Calculated properties

At the DD-PBE0 on HSE06 geometries level, F on O's site next to N on O's site in HfO2 [Pca21] (charge -1, spin 1/2, on the O site with 3 Hf at a mean 2.10 Å and the O site with 4 Hf at a mean 2.18 Å, about C1 symmetry) (remark: this charge is never the stable one; the electron may be partly the host's own) shows an integrated spin density summed over all F sites of 0.01 electrons, an integrated spin density summed over all Hf sites of 0.64 electrons, an integrated spin density summed over all N sites of 0.00 electrons and an integrated spin density summed over all O sites of 0.35 electrons. According to r2SCAN on HSE06 geometries, a pair made of F substituting for O and Fe substituting for Ga (F_O–Fe_Ga) in beta-gallia [C2/m, No. 12] (charge state +1, S = 5/2, at the O site coordinated by 3 Ga (mean bond length 1.91 Å) and the Ga site coordinated by 6 O (mean bond length 2.00 Å), approximately C1 symmetry) has an integrated spin density summed over all F sites of 0.04 electrons, an integrated spin density summed over all Fe sites of 4.20 electrons, an integrated spin density summed over all Ga sites of 0.04 electrons and an integrated spin density summed over all O sites of 0.72 electrons. At the DD-PBE0 on HSE06 geometries level, a pair made of F substituting for O and H in an interstitial position (F_O–Hᵢ) in zircon-type ZrSiO₄ (defect charge -1, electron spin 1/2, point symmetry ~C1) shows an integrated spin density summed over all F sites of 0.02 electrons, an integrated spin density summed over all H sites of 0.05 electrons, an integrated spin density summed over all O sites of 0.17 electrons, an integrated spin density summed over all Si sites of 0.03 electrons and an integrated spin density summed over all Zr sites of 0.73 electrons. At the DD-PBE0 on HSE06 geometries level, a pair made of a lattice vacancy and F in an interstitial position (V_Ge–Fᵢ) in alpha-germanium (q = -1, S = 1, approximately Cs symmetry, experimental lattice) (remark: the ground state is unsure; probably depends on the cell's size) shows an integrated spin density summed over all F sites of 0.05 electrons and an integrated spin density summed over all Ge sites of 1.95 electrons.